Q: What does HSE06+D3 give for hexagonal YFI₂ in P6₃/mmc, hexagonal (+1.5% biaxial strain in the (11-20) plane)?
A: The volume per atom is 29.3 Å³/atom.

Task: estimate the PET-OMAD-S (machine-learned potential) result for orthorhombic CdCu₂GeS₂Se₂ in Fmm2, orthorhombic (-2.4% biaxial strain in the (001) plane).
Answer: volume per atom 20.6 Å³/atom

Q: What does HSE give for triclinic TaAsP in P1̄, triclinic?
A: The volume per atom is 16.8 Å³/atom.

Q: What does HSE06+D3(BJ) give for tetragonal Si₃GeS₈ in I4̄2m, tetragonal?
A: The volume per atom is 20.4 Å³/atom.

Task: estimate the OFR2 result for trigonal TiW₂Nb₂C₅ in P3m1, trigonal.
Answer: volume per atom 10.9 Å³/atom

Task: estimate the rVV10 result for CdPSeS2 in C2/m.
Answer: volume per atom 24.1 Å³/atom

Task: estimate the optB88-vdW result for tetragonal CeNI in P4/nmm, tetragonal.
Answer: volume per atom 25.2 Å³/atom

Q: What does SevenNet-l3i5 (machine-learned potential) give for cubic NiTa₃ in Pm3̄n, cubic?
A: The volume per atom is 16.7 Å³/atom.

Q: What does r2SCAN+D3(BJ) give for tetragonal GaInBa₆O₁₀ in I4̄2m, tetragonal (+3% biaxial strain in the (001) plane)?
A: The volume per atom is 18.1 Å³/atom.

Task: estimate the rMS-RPBEl result for tetragonal MnY₂Mg₃ in P4/mmm, tetragonal (remark: doubtful: it relaxed to a cell whose proportions differ from the given one's by over 8%).
Answer: volume per atom 25.1 Å³/atom

Task: estimate the r2SCAN+SOC result for orthorhombic GaZn₂InSr in Imm2, orthorhombic.
Answer: volume per atom 21.8 Å³/atom

Q: What does r2SCAN+SOC give for orthorhombic Li₃NaK₄S₂Se₂ in Fmm2, orthorhombic?
A: The volume per atom is 24.1 Å³/atom.